Relaxed structures from a DFT study of Mg on Al's site next to a vacancy of Al in LaAlO3 (R-3c)

They can include metastable forms and reference structures, such as a clean host or a free molecule. Learned potentials proposed many of the starting structures, and made any amorphous part.

A periodic cell (Al30La32MgO96, charge -4), relaxed in r2SCAN:
159
Lattice="0 0 -13.1111 0 -12.3986 4.3704 -10.7375 6.1993 4.3704" pbc="T T T"
O -1.429 -0.628 -12.001
Al -2.689 -1.553 -10.921
La -2.692 -4.804 -9.771
O -0.169 -4.625 -9.837
O -3.935 -2.495 -9.828
O -1.246 -2.164 -9.831
La -5.344 0.003 -9.841
O -2.86 -0.023 -9.8
La -0.022 -0.003 -9.839
Al -0.001 -3.1 -8.738
Al -2.686 1.549 -8.737
La -0.14 -6.287 -7.721
La -2.691 -1.542 -7.661
O -6.8 0.604 -7.67
O -9.478 5.234 -7.662
O -1.291 -8.732 -7.584
O -2.507 -6.076 -7.575
O -4.13 -4.01 -7.649
O -6.795 -3.701 -7.637
O -1.421 -3.664 -7.618
La -8.046 -1.56 -7.641
O -5.188 -1.545 -7.649
O -1.426 0.621 -7.643
O -4.109 0.918 -7.633
O -9.47 0.967 -7.638
O -7.847 3.101 -7.649
O -4.213 -8.434 -7.533
Al -8.046 -4.651 -6.555
Al -5.371 0.002 -6.557
Al -0.004 -0.003 -6.556
Al -8.056 4.649 -6.556
Al -2.689 -4.612 -6.53
La -2.685 -7.76 -5.671
O -9.276 -5.604 -5.46
O -3.959 -5.574 -5.456
O -8.234 -3.1 -5.461
La -5.385 -3.112 -5.47
O -2.899 -3.097 -5.458
O -1.257 -0.97 -5.512
O -6.615 -0.934 -5.47
O -9.265 -0.608 -5.476
O -3.948 -0.612 -5.458
O -5.588 1.562 -5.507
O -9.305 3.717 -5.471
O -1.242 -10.236 -5.425
O -3.963 -9.956 -5.427
O -5.591 -7.769 -5.404
O -0.161 -7.74 -5.449
O -6.628 -5.265 -5.443
O -1.258 -5.236 -5.413
La -8.061 1.552 -5.446
Al -5.37 -6.202 -4.37
Al -0.003 -6.199 -4.372
Al -8.047 -1.551 -4.373
Al -2.68 -1.567 -4.382
Al -5.389 3.108 -4.383
Al -10.723 -6.204 -4.349
O -4.183 2.164 -3.376
La -5.342 -9.29 -3.276
O -2.521 -9.309 -3.267
La -0.029 -9.291 -3.277
O -4.117 -7.109 -3.273
O -6.801 -6.802 -3.252
O -1.417 -6.82 -3.271
La -2.687 -4.676 -3.278
La -8.041 -4.642 -3.291
O -5.188 -4.645 -3.278
O -6.781 -2.482 -3.291
O -1.422 -2.528 -3.306
O -9.432 -2.179 -3.256
O -4.117 -2.167 -3.264
O -2.45 -0.085 -3.335
O -7.85 -0.005 -3.275
La -5.359 0.024 -3.256
O -9.497 2.159 -3.282
O -6.839 2.476 -3.304
La -8.047 4.634 -3.268
O -10.531 4.664 -3.298
O -10.486 -4.699 -3.214
Al -2.685 -7.746 -2.191
Al -10.693 -3.125 -2.153
Al -5.37 -3.102 -2.183
Al -0.002 -3.103 -2.188
Al -8.062 1.549 -2.188
Mg -2.683 1.507 -2.215
O -0.183 -10.862 -1.091
La -2.689 -10.818 -1.055
O -3.965 -8.662 -1.127
O -6.639 -8.358 -1.091
O -1.238 -8.374 -1.135
O -8.264 -6.199 -1.093
La -5.342 -6.213 -1.092
O -2.853 -6.18 -1.118
La -0.028 -6.206 -1.096
O -6.629 -4.055 -1.111
O -1.258 -4.021 -1.103
O -9.298 -3.704 -1.056
O -3.94 -3.713 -1.099
O -5.593 -1.586 -1.068
O -0.185 -1.56 -1.096
La -8.067 -1.529 -1.102
La -2.686 -1.525 -1.084
O -4.008 0.521 -1.071
O -9.31 0.629 -1.083
O -6.645 0.928 -1.084
La -10.731 3.091 -1.101
O -8.264 3.103 -1.095
Al -8.056 -4.649 0.001
Al -2.688 -4.649 -0.003
Al -5.389 -0.012 0.012
Al -8.061 4.652 0.004
La -0.009 -12.367 1.117
O -1.355 -9.859 1.057
O -5.226 -7.745 1.073
O -6.814 -5.581 1.071
O -1.418 -5.546 1.065
O -9.481 -5.258 1.109
O -4.137 -5.255 1.053
O -7.848 -3.1 1.093
La -5.358 -3.1 1.1
O -2.514 -3.088 1.076
La -0.032 -3.098 1.099
O -4.144 -0.957 1.124
O -9.478 -0.938 1.086
O -6.813 -0.62 1.104
O -10.535 1.537 1.113
La -8.05 1.549 1.073
O -5.221 1.526 1.11
O -6.843 3.713 1.109
O -9.495 4.037 1.099
La -2.69 -7.775 1.335
Al -5.416 -6.176 2.155
Al -8.056 -1.551 2.185
Al -5.411 3.074 2.22
O -1.15 -7.057 3.182
O -4.075 -6.745 3.219
O -5.602 -4.604 3.246
O -9.302 -2.501 3.246
O -1.174 -11.489 3.342
O -2.901 -9.329 3.269
La -5.213 -9.233 3.334
La -0.141 -9.231 3.329
O -6.674 -7.119 3.258
O -9.329 -6.822 3.29
La -8.063 -4.661 3.297
O -6.628 -2.142 3.293
O -8.263 -0.001 3.279
O -6.643 2.151 3.275
O -9.31 2.489 3.288
Al -10.724 -3.08 4.359
Al -5.37 -3.098 4.367
Al -8.056 1.551 4.37
La -2.686 -10.673 5.35
La -5.238 -6.288 5.396
O -9.451 -4.027 5.438
O -10.493 -1.502 5.39
O -7.86 -6.198 5.461
Al -10.698 0.026 6.519
La -8.055 -7.742 7.64

A periodic cell (Al64La66MgO198, charge -2), relaxed in r2SCAN:
329
Lattice="-8.0532 10.8488 -8.7407 -8.0532 -10.8488 8.7407 5.3688 9.299 13.1111" pbc="T T T"
O -9.301 8.682 -5.458
La -8.062 10.856 -5.46
O -6.605 8.386 -5.449
Al -8.024 7.739 -4.385
O -4.041 6.952 -3.506
O -10.575 4.644 -3.256
La -8.033 4.661 -3.3
O -6.778 6.825 -3.283
O -9.459 7.113 -3.278
O -7.871 9.293 -3.278
La -5.363 9.267 -3.32
O -6.793 11.766 -3.268
O -5.268 4.589 -3.21
Al -10.723 6.21 -2.179
Al -5.346 6.171 -2.234
Al -8.051 10.844 -2.182
O -5.437 7.785 -1.211
O -13.589 3.132 -1.106
La -10.725 3.121 -1.099
O -8.199 3.128 -1.119
La -5.353 3.111 -1.104
O -2.837 3.114 -1.112
O -11.985 5.302 -1.073
O -6.618 5.342 -1.053
O -9.304 5.583 -1.085
O -3.934 5.593 -1.109
La -8.026 7.744 -1.112
O -3.935 9.98 -1.057
O -6.624 10.215 -1.094
La -5.371 12.391 -1.096
Al -10.747 0.044 -0.013
Al -5.369 0.01 0.003
Al -0.009 0.008 0.007
Al -8.046 4.658 -0.002
Al -2.681 4.656 -0.029
Al -5.354 9.299 -0.021
O -6.777 8.605 1.035
O -14.875 -0.904 1.108
O -9.49 -0.875 1.087
O -4.119 -0.923 1.104
O -12.185 -0.617 1.07
O -6.788 -0.585 1.098
O -1.438 -0.643 1.086
O 0.151 1.549 1.12
La -13.435 1.565 1.091
O -10.583 1.558 1.11
La -8.046 1.56 1.085
O -5.198 1.555 1.111
La -2.684 1.557 1.088
O -12.163 3.73 1.089
O -6.79 3.732 1.086
O -1.425 3.733 1.089
O -9.478 4.006 1.077
O -4.108 4.012 1.069
La -10.728 6.209 1.095
O -7.903 6.177 1.124
La -5.364 6.196 1.08
O -2.534 6.187 1.109
O -9.463 8.379 1.087
O -4.107 8.365 1.07
La -8.05 10.839 1.098
O -5.234 10.821 1.12
La -2.694 10.841 1.091
O -6.805 13.018 1.092
O -4.119 13.278 1.073
La -5.371 15.494 1.094
O -4.118 17.657 1.092
Al -13.449 -1.539 2.182
Al -8.039 -1.521 2.201
Al -2.688 -1.546 2.191
Al -10.741 3.113 2.181
Al -5.364 3.109 2.181
Al -0.005 3.105 2.193
Al -8.045 7.742 2.178
Al -2.688 7.747 2.183
Al -5.383 12.394 2.187
O -8.197 0.051 3.248
O -5.517 4.673 3.248
O -8.185 9.308 3.245
O -2.851 9.309 3.249
O -9.282 -2.365 3.338
O -3.928 -2.439 3.307
O -11.964 -2.161 3.253
O -6.6 -2.133 3.318
O -13.59 0.012 3.268
La -10.723 0.037 3.265
La -5.36 0.017 3.277
O -2.837 0.019 3.271
O -12 2.2 3.285
O -6.625 2.223 3.292
O -1.264 2.2 3.291
O -9.32 2.486 3.288
O -3.943 2.484 3.287
O -10.9 4.668 3.257
La -8.048 4.654 3.274
La -2.686 4.655 3.274
O -0.175 4.655 3.275
O -9.311 6.848 3.288
O -3.946 6.852 3.287
O -6.626 7.123 3.281
O -1.269 7.12 3.289
La -5.37 9.304 3.28
O -6.64 11.498 3.293
O -1.286 11.491 3.265
O -3.965 11.761 3.286
La -2.706 13.933 3.283
O -5.541 13.958 3.258
O -3.949 16.137 3.305
Al -5.35 -3.085 4.387
Al -10.67 -3.019 4.359
Al -13.423 1.549 4.374
Al -8.048 1.558 4.367
Al -2.682 1.557 4.378
Al -10.737 6.197 4.375
Al -5.365 6.2 4.366
Al 0 6.198 4.374
Al -8.066 10.85 4.378
Al -2.677 10.853 4.372
Al -5.39 15.498 4.371
La -10.716 -6.258 5.287
O -9.464 -4.051 5.411
O -12.163 0.607 5.443
O -6.783 0.629 5.45
O -9.48 0.881 5.435
O -9.47 5.259 5.442
O -6.788 5.537 5.443
O -6.786 9.915 5.45
O -1.431 9.9 5.446
O -1.527 14.88 5.408
La -5.34 -6.19 5.481
O -4.085 -4.003 5.477
O -6.768 -3.734 5.484
O -10.614 -1.59 5.526
O -5.191 -1.551 5.496
La -8.026 -1.538 5.469
La -2.671 -1.55 5.468
O -1.415 0.631 5.46
O -4.101 0.916 5.463
O -13.248 3.084 5.477
La -10.737 3.1 5.464
O -7.9 3.076 5.487
La -5.368 3.102 5.473
O -2.522 3.095 5.479
La -0.007 3.1 5.473
O -4.104 5.274 5.451
O 1.263 5.265 5.452
O -12.157 5.545 5.463
O -1.42 5.555 5.471
O -10.557 7.712 5.491
La -8.05 7.745 5.464
O -5.212 7.728 5.48
La -2.684 7.746 5.468
O 0.168 7.735 5.473
O -9.47 10.177 5.453
O -4.106 10.185 5.45
O -7.881 12.372 5.495
La -5.378 12.385 5.467
O -2.534 12.383 5.475
O -4.172 14.552 5.482
La -2.7 17.056 5.47
O -7.832 -6.228 5.562
Al -2.707 13.945 6.548
Al -8.043 -4.651 6.574
Al -10.744 0.001 6.559
Al -5.36 0.005 6.561
Al -8.055 4.644 6.552
Al -2.689 4.647 6.567
Al 2.68 4.643 6.558
Al -5.367 9.291 6.555
Al 0.008 9.299 6.559
La 0.11 15.389 7.5
La -10.731 -3.118 7.649
O -8.23 -3.071 7.61
O -6.633 -0.901 7.649
O -1.25 -0.935 7.631
O -10.906 1.579 7.597
O -5.536 1.56 7.632
O 1.414 3.712 7.632
O -8.208 6.206 7.616
O -2.858 6.198 7.646
O 2.505 6.199 7.641
O -1.265 8.374 7.649
La -8.048 10.829 7.65
La -2.682 10.846 7.634
O -0.195 10.834 7.642
O -5.52 10.854 7.63
O -6.573 13.341 7.627
O -1.28 13.336 7.638
La -5.374 15.507 7.648
O -2.863 15.51 7.63
La -8.068 -7.741 7.652
O -9.3 -5.529 7.677
O -6.618 -5.233 7.701
La -5.357 -3.087 7.66
O -2.839 -3.089 7.651
O -9.315 -0.611 7.653
O -3.941 -0.622 7.662
O -0.188 1.543 7.673
La -8.055 1.552 7.652
La -2.693 1.559 7.673
O -3.961 3.744 7.651
O -9.325 3.753 7.651
O -12.011 4.022 7.662
O -6.639 4.016 7.652
O -1.276 4.009 7.669
La -10.738 6.192 7.651
La -5.372 6.192 7.654
La -0.007 6.194 7.66
O -6.629 8.398 7.652
O -9.3 8.651 7.652
O -3.95 8.659 7.66
O 1.432 8.686 7.652
O -3.926 13.031 7.677
Al -8.056 -1.549 8.736
Al -2.67 -1.543 8.742
Al -10.747 3.093 8.734
Al -8.054 7.744 8.734
Al -2.684 7.74 8.75
Al 2.679 7.769 8.736
Al -5.36 12.4 8.738
Al -5.365 -6.186 8.752
Al -5.376 3.096 8.762
Al -0.008 3.104 8.757
Al -0.034 12.373 8.764
O -6.788 -6.837 9.843
La -8.056 -4.648 9.84
O -6.789 -2.487 9.808
O -9.481 -2.21 9.813
O -4.096 -2.176 9.848
O -7.904 -0.024 9.84
La -5.377 0.011 9.841
O -2.469 0.015 9.801
O -9.491 2.142 9.782
O -4.103 2.166 9.807
O -6.804 2.445 9.819
La -8.059 4.642 9.827
O -5.225 4.645 9.836
O 0.211 4.656 9.803
O -6.789 6.832 9.794
O -1.426 6.818 9.823
O -9.484 7.092 9.814
O -4.103 7.092 9.847
O 1.253 7.123 9.825
La -5.365 9.294 9.831
La 0.009 9.295 9.821
O -4.127 11.468 9.841
O -1.457 11.738 9.802
O -6.806 11.763 9.808
O -5.181 -4.655 9.863
O -1.442 2.517 9.902
O -10.59 4.62 9.853
La -2.725 4.645 9.878
O -7.886 9.28 9.862
O -2.531 9.28 9.85
O 2.853 9.267 9.877
O 1.241 11.441 9.863
Al -5.372 -3.103 10.935
Al -8.079 1.543 10.912
Al -10.756 6.193 10.924
Al -5.404 6.199 10.921
Al 0.012 6.194 10.914
Al -2.685 10.848 10.92
Al 2.685 10.838 10.929
Al -8.054 10.855 10.934
Al -2.724 1.534 10.959
O -3.964 0.494 11.915
O -8.285 3.127 11.924
O -6.634 -8.374 12.035
La -5.368 -6.193 12.026
O -6.638 -4.032 12.013
O -3.948 -3.723 12.042
O -5.586 -1.581 12.019
La -2.667 -1.56 12.024
La -8.069 -1.534 12.031
O -6.666 0.908 12.001
O -1.272 0.91 12.03
La -0.018 3.085 12.042
O -6.717 5.345 11.977
O -1.197 5.258 11.954
O -9.356 5.596 12.008
O 1.448 5.591 12.009
La -2.689 7.738 12.04
O -10.902 7.77 11.999
La -8.091 7.76 11.997
O -5.565 7.81 11.978
O -0.175 7.757 12.019
La 2.68 7.751 12.019
O -3.936 9.958 12.034
O -1.251 10.238 12.017
O 4.108 10.227 12.048
O -6.622 10.271 12.022
O -3.023 2.992 12.132
O -4.08 5.58 12.082
O -9.299 9.949 12.06
O 1.434 9.936 12.051
La -5.468 3.1 12.179
Al -5.364 -0.042 13.073
Al -8.134 4.675 13.057
Mg -2.651 4.69 13.124
O -5.157 1.461 14.083
O -6.977 3.758 14.091
La -5.453 6.336 14.141
La -5.374 -3.093 14.227
O -4.093 -0.974 14.188
O -6.797 -0.645 14.198
La -7.957 1.602 14.249
O 1.2 4.015 14.165
O -7.956 6.23 14.193
La -0.018 6.207 14.213
O 2.83 6.185 14.233
O -2.469 6.301 14.243
La -2.769 1.542 14.286
O -1.494 3.65 14.347
O -4.47 4.366 14.896
Al -2.679 -1.575 15.303
Al 0 3.081 15.325
O -5.317 4.666 16.082
La -5.362 0.189 16.306
O -3.927 -2.496 16.404
O -2.804 -0.042 16.397
La -2.65 4.61 16.446
O -0.116 4.669 16.403
O -1.142 2.149 16.511
O -6.725 2.17 16.488
O -3.795 2.392 16.499
Al -2.621 1.515 17.534
La -2.713 -1.553 18.562
O -1.431 0.58 18.614
O -4.091 0.868 18.599

A periodic cell (Al64La66MgO198, charge -4), relaxed in r2SCAN:
329
Lattice="-8.0532 10.8488 -8.7407 -8.0532 -10.8488 8.7407 5.3688 9.299 13.1111" pbc="T T T"
Al -8.036 10.842 -8.716
O -6.62 8.373 -5.458
O -9.31 8.663 -5.457
La -8.074 10.849 -5.471
Al -8.055 7.748 -4.371
O -10.565 4.648 -3.282
La -8.041 4.63 -3.262
O -5.237 4.656 -3.306
O -6.82 6.825 -3.293
O -9.487 7.12 -3.278
O -4.143 7.149 -3.33
O -7.883 9.298 -3.268
La -5.36 9.305 -3.273
O -6.796 11.778 -3.272
Al -10.74 6.199 -2.184
Al -5.416 6.226 -2.22
Al -8.055 10.853 -2.183
O -4.073 5.651 -1.16
O -13.592 3.1 -1.091
La -10.74 3.102 -1.091
O -8.261 3.103 -1.095
O -2.88 3.074 -1.107
O -11.983 5.273 -1.091
O -6.672 5.286 -1.109
O -9.327 5.575 -1.085
La -8.055 7.74 -1.077
O -5.595 7.802 -1.129
O -3.945 9.931 -1.098
O -6.636 10.255 -1.079
La -5.373 12.404 -1.098
La -5.2 3.17 -1.035
La -2.688 7.585 -1.034
Al -10.739 0.002 -0.002
Al -5.388 -0.015 0.015
Al -8.053 4.651 0.001
Al -5.373 9.305 -0.007
La -2.686 1.732 0.98
La -5.226 6.105 1.016
O -14.846 -0.965 1.086
O -4.147 -0.97 1.126
O -9.487 -0.921 1.088
O -12.17 -0.628 1.079
O -6.819 -0.637 1.091
O -1.428 -0.637 1.109
O -10.566 1.55 1.095
O -5.234 1.516 1.123
La -13.417 1.565 1.076
La -8.041 1.555 1.07
O -12.146 3.731 1.088
O -6.841 3.719 1.114
O -9.488 4.031 1.099
La -10.736 6.198 1.091
O -7.877 6.204 1.09
O -9.477 8.383 1.091
O -4.128 8.407 1.088
O -6.806 8.7 1.1
La -8.055 10.849 1.09
La -2.691 10.84 1.069
O -5.2 10.863 1.088
O -6.792 13.032 1.087
O -4.104 13.324 1.104
La -5.375 15.501 1.1
O -4.096 17.622 1.066
O 0.247 1.498 1.162
O -1.291 3.675 1.165
O -4.209 3.953 1.202
O -2.524 6.321 1.17
Al -13.424 -1.551 2.185
Al -8.055 -1.547 2.185
Al -2.686 -1.535 2.186
Al -10.737 3.104 2.188
Al -5.41 3.074 2.223
Al 0.046 3.078 2.222
Al -8.038 7.739 2.177
Al -2.69 7.791 2.21
Al -5.37 12.397 2.185
La -2.685 4.642 3.058
O -9.312 -2.458 3.263
O -3.933 -2.491 3.291
O -11.987 -2.156 3.259
O -6.62 -2.176 3.268
O -13.601 0.011 3.267
La -10.737 0.003 3.276
O -8.231 0.002 3.28
La -5.346 0.004 3.269
O -2.854 -0.024 3.315
O -11.992 2.182 3.28
O -6.643 2.168 3.292
O -1.236 2.166 3.33
O -3.962 2.444 3.322
O -9.316 2.479 3.284
O -5.581 4.635 3.338
O -10.914 4.653 3.286
La -8.048 4.665 3.263
O -0.15 4.663 3.3
O -9.324 6.83 3.263
O -3.97 6.849 3.294
O -6.652 7.123 3.308
O -1.266 7.16 3.336
O -8.229 9.296 3.28
La -5.382 9.275 3.26
O -2.881 9.317 3.271
O -6.636 11.473 3.264
O -1.268 11.479 3.261
O -3.954 11.777 3.288
O -5.55 13.944 3.279
La -2.682 13.94 3.277
O -3.942 16.107 3.274
Al -10.74 -3.098 4.366
Al -5.368 -3.098 4.372
Al -2.684 1.549 4.373
Al -13.422 1.556 4.373
Al -8.055 1.553 4.372
Al -10.738 6.202 4.371
Al -5.372 6.197 4.373
Al -0.002 6.202 4.373
Al -8.054 10.846 4.368
Al -2.687 10.843 4.365
Al -5.371 15.498 4.372
O -7.817 -6.154 5.392
O -9.471 -3.993 5.429
O -10.568 -1.532 5.442
O -10.55 7.756 5.446
O -1.424 9.902 5.427
O -7.874 12.402 5.446
La -5.369 -6.215 5.479
O -4.114 -4.026 5.469
O -6.785 -3.69 5.46
La -8.073 -1.545 5.47
O -5.19 -1.543 5.462
La -2.685 -1.549 5.463
O -12.164 0.633 5.458
O -6.799 0.632 5.469
O -1.432 0.62 5.483
O -9.481 0.931 5.466
O -4.107 0.917 5.488
O -13.232 3.1 5.482
La -10.736 3.103 5.459
O -7.88 3.106 5.466
La -5.346 3.112 5.455
O -2.52 3.085 5.494
La -0.023 3.118 5.456
O -9.471 5.287 5.458
O -4.114 5.294 5.479
O 1.275 5.279 5.459
O -12.15 5.578 5.483
O -6.793 5.586 5.497
O -1.403 5.568 5.495
La -2.686 7.722 5.453
O 0.184 7.739 5.488
La -8.05 7.75 5.459
O -5.206 7.753 5.472
O -6.789 9.932 5.454
O -9.467 10.219 5.468
O -4.108 10.218 5.47
La -5.369 12.389 5.462
O -2.512 12.388 5.461
O -4.111 14.563 5.454
O -1.429 14.861 5.454
La -2.69 17.044 5.466
La -10.742 -6.227 5.707
Al -8.012 -4.619 6.517
Al -2.686 4.652 6.535
Al -10.741 -0.016 6.56
Al -5.369 0.002 6.556
Al -8.053 4.652 6.556
Al 2.684 4.653 6.558
Al -5.37 9.298 6.554
Al -0.004 9.299 6.551
Al -2.686 13.945 6.554
O -9.205 -5.487 7.559
O -6.577 -5.254 7.632
O -8.205 -3.059 7.631
O -10.92 1.558 7.643
La -8.047 1.553 7.642
La -2.688 1.554 7.64
O -9.321 3.731 7.637
O -3.952 3.739 7.65
O 1.418 3.733 7.647
La -5.368 6.201 7.642
O -2.857 6.201 7.65
La -0.009 6.21 7.65
O 2.495 6.198 7.646
O -6.638 8.379 7.641
O -1.274 8.384 7.642
O -5.544 10.845 7.646
La -2.685 10.84 7.649
O -0.212 10.863 7.587
O -3.949 13.02 7.639
O -6.627 13.312 7.646
O -1.273 13.326 7.636
O -2.867 15.499 7.637
La -8.21 -7.675 7.703
La -5.379 -3.097 7.665
O -2.856 -3.096 7.651
O -6.62 -0.904 7.65
O -1.259 -0.916 7.658
O -9.3 -0.595 7.651
O -3.945 -0.629 7.66
O -5.535 1.554 7.655
O -0.179 1.56 7.65
O -12.004 4.033 7.67
O -6.638 4.018 7.662
O -1.271 4.024 7.668
La -10.735 6.206 7.654
O -8.229 6.194 7.661
O -9.316 8.66 7.651
O -3.957 8.665 7.659
O 1.412 8.681 7.659
La -8.061 10.84 7.657
La -5.369 15.498 7.654
La 0.025 15.483 7.655
Al -5.367 -6.199 8.739
Al -8.051 -1.546 8.741
Al -2.684 -1.549 8.742
Al -10.737 3.1 8.741
Al -5.369 3.102 8.742
Al -0.003 3.102 8.741
Al 2.688 7.731 8.73
Al -8.059 7.751 8.745
Al -2.686 7.75 8.742
Al -5.369 12.396 8.74
Al -0.02 12.405 8.723
O 1.186 11.461 9.732
La -8.201 -4.739 9.756
O -5.168 -4.648 9.838
O -6.791 -2.472 9.823
O -4.105 -2.178 9.842
O -7.861 0.012 9.829
La -5.367 -0.003 9.833
O -2.519 0 9.837
O -9.47 2.173 9.815
O -4.104 2.185 9.828
O -6.786 2.473 9.842
O -1.421 2.467 9.844
O -10.544 4.635 9.843
La -8.049 4.649 9.834
O -5.202 4.65 9.833
La -2.687 4.649 9.826
O 0.168 4.643 9.84
O -6.79 6.828 9.827
O -1.431 6.816 9.826
O -9.474 7.12 9.844
O -4.11 7.114 9.834
O 1.253 7.108 9.844
O 2.907 9.205 9.784
O -7.872 9.297 9.831
La -5.369 9.305 9.838
O -2.522 9.289 9.839
O -4.119 11.469 9.828
O -6.785 11.765 9.836
O -1.468 11.762 9.796
O -6.745 -6.829 9.856
O -9.465 -2.126 9.857
La 0.011 9.329 9.861
Al -5.389 -3.108 10.918
Al -8.053 1.546 10.922
Al -2.687 1.548 10.926
Al -10.737 6.193 10.926
Al -5.369 6.199 10.923
Al -0.005 6.196 10.93
Mg 2.687 10.804 10.897
Al -8.064 10.858 10.935
Al -2.672 10.858 10.931
La -5.383 -6.172 12.007
O -6.628 -4.001 12.032
O -3.953 -3.727 12.03
La -8.045 -1.565 12.005
La -2.687 -1.558 12.016
O -5.535 -1.542 12.008
O -3.951 0.633 12.008
O -6.633 0.923 12.024
O -1.266 0.914 12.021
O -8.226 3.1 12.006
La -5.37 3.098 12.027
O -2.857 3.093 12.017
La -0.005 3.095 12.021
O -6.632 5.279 12.008
O -1.268 5.254 12.006
O -9.311 5.564 12.023
O -3.946 5.565 12.011
O 1.421 5.565 12.028
O -10.909 7.727 12.021
La -8.055 7.747 12.019
O -5.536 7.749 12.012
O -0.216 7.709 12.039
La -2.689 7.753 12.016
La 2.683 7.785 12.033
O -9.267 9.892 12.03
O -3.948 9.926 12.015
O -6.615 10.224 12.013
O -1.276 10.221 12.024
O -6.609 -8.351 12.058
O 1.362 9.828 12.05
O 4.199 10.197 12.077
Al -5.369 -0.002 13.113
Al -8.054 4.646 13.11
Al -2.688 4.645 13.107
La -5.373 -3.09 14.207
O -4.096 -0.919 14.183
O -6.787 -0.64 14.198
La -8.046 1.541 14.207
O -5.203 1.548 14.193
La -2.694 1.544 14.212
O -6.791 3.724 14.179
O -1.426 3.726 14.197
O -4.117 4.02 14.182
O 1.26 4.017 14.211
O -7.875 6.188 14.207
La -5.369 6.197 14.208
O -2.523 6.197 14.194
La -0.007 6.193 14.209
O 2.86 6.188 14.211
Al -2.685 -1.554 15.294
Al -5.369 3.102 15.31
Al -0.001 3.095 15.297
O -3.943 -2.505 16.342
O -6.649 2.19 16.348
O -3.916 2.475 16.334
O -5.535 4.677 16.346
La -5.371 0.03 16.438
O -2.849 -0.013 16.375
O -1.247 2.152 16.355
La -2.711 4.643 16.396
O -0.177 4.64 16.395
Al -2.669 1.568 17.468
O -1.395 0.625 18.549
O -4.04 0.975 18.522
La -2.698 -1.514 18.607
